DFT results

1. WSSe [R3m]: MACE-MPA-0+D3(BJ) (machine-learned potential) atomic volume 19.4 A^3/atom